Computed values

PBE+U run on rutile TiO2 (space group P42/mnm) (remark: doubtful) finished: electron band mass = 0.90 m_e [measured: TiO2 (anatase, I41/amd): electron mass = 1 m_e (smallest effective mass, slightly oxygen-deficient)]
WC run on GeAl2HfO6 (space group P4/mmm) finished: electron band mass = 0.42 m_e
GGA-PBEsol run on AgCu2Br3 (space group I-4m2) finished: electron band mass = 0.10 m_e
PBE+rVV10L run on ordered CdS0.5Se0.5 (space group P-4m2), biaxially strained by -3.6% in the (001) plane finished: electron band mass = 0.07 m_e
r²SCAN run on Cd2PI (space group P3m1) finished: electron band mass = 0.12 m_e
RPBE run on MgInAlO4 (space group R3m), external pressure of 3 GPa finished: electron band mass = 0.32 m_e
GGA-PBEsol run on MgZn7Te8 (space group Pm), +0.8% uniaxial strain along [100] finished: electron band mass = 0.10 m_e
GGA-PBEsol run on Al4PAs2Sb (space group Pmm2), +3% biaxial (001) strain at constant perpendicular cell length finished: electron band mass = 0.20 m_e
GGA-PBEsol run on MgGeO3 (space group R32) finished: electron band mass = 0.30 m_e
GGA-PBEsol run on In3GaP4 (space group Pmm2), -1.5% biaxial strain in the (001) plane finished: electron band mass = 0.07 m_e
LDA run on zinc-blende AlSb finished: electron band mass = 0.31 m_e [measured: electron mass = 0.39 m_e (300 K)]
r²SCAN run on Cs2Cd2Cl3Br3 (space group Pmm2) finished: electron band mass = 0.23 m_e
GGA-PBE run on MgGeSn2N4 (space group C2), strained +4.5% in shear between [001] and [010] (remark: doubtful) finished: electron band mass = 0.46 m_e
GGA-PBEsol run on calcite-type NaNO3, +1% axial strain along [11-20] at fixed cross-section finished: electron band mass = 2.43 m_e
r²SCAN run on SnBrI, 2D form, using the PbBrI cell parameters finished: electron band mass = 0.31 m_e
GGA-PBEsol run on Y2GeSiO7 (space group Cm) finished: electron band mass = 0.47 m_e
LDA run on Ag3InS2 (space group Ibam) (remark: doubtful) finished: electron band mass = 0.29 m_e
GGA-PBE run on ordered AlP0.75As0.25 (space group Amm2) finished: electron band mass = 0.31 m_e
BLYP run on Sc3AlO6 (space group R3) (remark: doubtful) finished: electron band mass = 2.79 m_e
PBEsol+U run on Li8PbGeO8 (space group Amm2) finished: electron band mass = 0.62 m_e
GGA-PBE run on YAlO3 (space group R3) finished: electron band mass = 0.60 m_e
rVV10 run on MgSc2S4 (space group Fd-3m) finished: electron band mass = 0.52 m_e
r2SCAN+rVV10 run on PbCdS2 (space group Cm) (remark: doubtful) finished: electron band mass = 0.69 m_e
mBJ run on Ga5AlN6 (space group R3) finished: electron band mass = 0.26 m_e